First-principles data

| Compound | Space group | Case | Theory | Remark | Result |
|---|---|---|---|---|---|
| EuCuGa$_{3}$(100) surface | I4mm | 4.2-Å-thick slab | DFT-PBEsol | not the ground state; doubtful | mean density of states in a window of roughly ±0.2 eV centred on E$_{F}$ 1.315 states/eV per atom |
| CoAg | P$\bar{3}$m1 | - | PBEsol+DMFT | - | largest persistent d-electron local moment in the paramagnet 1.529 μB; largest unscreened (instantaneous) d-shell local moment 1.841 μB |